Computed values

Task: estimate the r²SCAN result for a Zn atom (bonded to 4 O; 3.96 Å from the defect) at an O vacancy (charge 0; the missing O was bonded to 1 Ga and 2 Zn; nearest metals Zn at 1.6 Å, Zn at 1.6 Å, Ga at 2.4 Å, Zn at 2.7 Å and Zn at 2.8 Å) in a-GaZnO (Ga:Zn = 1:5) (remark: not checked against measurements; a learned potential made the glass; with the core hole its sign may differ).
Answer: ΔE_B(Zn 1s, initial state) with respect to the pristine-film Zn average 0.42 eV and defect-induced initial-state shift in the Zn 1s binding energy of the same atom -0.01 eV

Q: What does r²SCAN give for a Zn atom (neighbours O at 1.94, 1.99, 2.01 and 2.41 Å; H at 1.63 Å; nearest metal In at 2.95 Å; 1.63 Å from the defect) at an O vacancy with one H 2.6 Å away (charge -1; as H on metal; the missing O was bonded to 2 In and 1 Zn; the metals nearest to the vacant site are Zn at 1.7 Å, In at 1.7 Å, In at 1.9 Å, In at 3.2 Å and Zn at 3.7 Å) in a-InZnO (In:Zn = 1:2) (remark: not checked against measurements; a learned potential made the glass; metals trap two of the electrons, and in HSE06 such forms are almost never as stable as charge +1; without the cell's charged background, about 0.2 eV higher per unit of positive charge; with the core hole its sign may differ)?
A: The ΔE_B(Zn 1s, initial state) with respect to the pristine-film Zn average is 0.27 eV and the defect-induced initial-state shift in the Zn 1s binding energy of the same atom is 0.10 eV.